Computed values

trigonal Mn3 Si2 Te6 (space group No. 163) by r2SCAN+rVV10 => electron effective mass for density of states calculations 0.44 m_e, 300 K effective density of conduction-band states NC 7.3e+18 per cm³, energy separation to the next conduction band of the same spin 0.17 eV, energy offset to the CBM of the other spin channel 0.65 eV, hole effective mass 0.72 m_e, density of states effective mass of holes 0.96 m_e
orthorhombic Ca1 Mg1 Zn1 (space group No. 62) by r2SCAN => width of the hyperbolic region 0.00 eV, mean ε2 over 800–2500 nm (interband only, no Drude term) 43
hexagonal Bi1 C2 Ge1 Zr4 (space group No. 187) by r2SCAN => CIE L* 77, a* value -3, CIE b* 5, CIELAB chroma 6
Rb2LiPuBr5 (space group Cmc21) by r2SCAN+U => μ_0M_s 0.22 T